pyrite-type RhO2, (001) facet, film 14.4 angstroms in thickness
functional: r²SCAN
γ_surf: 1.88 J m⁻²

monoclinic CaAu3Sn3 (space group P2_1/m), (010) facet, film 9.4 angstroms in thickness
functional: vdW-DF2
remark: doubtful: it includes the strain energy of another functional's geometry
γ_surf: 0.40 J m⁻²

monoclinic K2CdSnS4 (space group C2), (100) facet, film 14.2 angstroms in thickness
functional: r²SCAN
γ_surf: 0.26 J m⁻²

trigonal HfZrBiSb (space group P-3m1), (11-20) facet, film 10.3 angstroms in thickness
functional: GGA-PBEsol
γ_surf: 1.28 J m⁻²

monoclinic Hg3Se2Te (space group Cc), (010) facet, film 13.3 angstroms in thickness
functional: r²SCAN
γ_surf: 0.15 J m⁻²

VNbO4 (space group I41/a), (001) surface, 10.1 Å film
functional: GGA-PBEsol
remark: doubtful: the cells may differ in a second way, such as a distortion that only some of them made, so their differences needn't come from the stated change
γ_surf: 0.31 J m⁻²

tetragonal Ti2MoCu (space group P4/mmm), (110) facet, film 8.9 angstroms in thickness
functional: DFT-LDA
remark: doubtful: it includes the strain energy of another functional's geometry
γ_surf: 2.47 J m⁻²

Mg3RhCu2In3 (space group P-62m), (10-10) surface, 13.1 Å film
functional: HSE
remark: doubtful: it includes the strain energy of another functional's geometry
γ_surf: 0.86 J m⁻²

EuIrSn2 (space group Cmcm), (001) surface, 11.2 Å film
functional: HISS
remark: doubtful: it includes the strain energy of another functional's geometry
γ_surf: 1.06 J m⁻²

hexagonal Zr4SiC2P (space group P-6m2), (11-20) facet, film 8.4 angstroms in thickness
functional: r²SCAN
γ_surf: 1.99 J m⁻²

rhombohedral Mg2Zn3SSe4 (space group R3m), (11-20) facet, film 8.0 angstroms in thickness
functional: GGA-PBEsol
γ_surf: 0.41 J m⁻²

trigonal MnFeCoNi (space group P3m1), (11-20) facet, film 4.9 angstroms in thickness
functional: r²SCAN
remark: doubtful
γ_surf: 1.86 J m⁻²

hexagonal Zr6CuAs2 (space group P-62m), (10-10) facet, film 12.8 angstroms in thickness
functional: optPBE-vdW
remark: doubtful: it includes the strain energy of another functional's geometry
γ_surf: 1.68 J m⁻²

monoclinic GaAlNSb (space group Cc), (010) facet, film 11.2 angstroms in thickness
functional: r²SCAN
γ_surf: 0.60 J m⁻²

Ta2Nb2Mn (space group I4/mmm), (101) surface, 12.4 Å film
functional: HSE
remark: doubtful: it includes the strain energy of another functional's geometry
γ_surf: 3.03 J m⁻²

MnP-type IrSi (space group Pnma), (110) facet, film 7.0 angstroms in thickness
functional: DFT-LDA
remark: doubtful: it includes the strain energy of another functional's geometry
γ_surf: 2.59 J m⁻²